First-principles data

| compound | system | functional | ⟨d(P–Ge)⟩ (defect P, 3 neighbors, 64-site cell, 1 k-point) [Å] |
|---|---|---|---|
| diamond-cubic germanium | substitutional phosphorus complexed with substitutional bismuth (PGe–BiGe), exp. lattice, q = 0, C3v | hybrid DFT (HSE06) | 2.362 |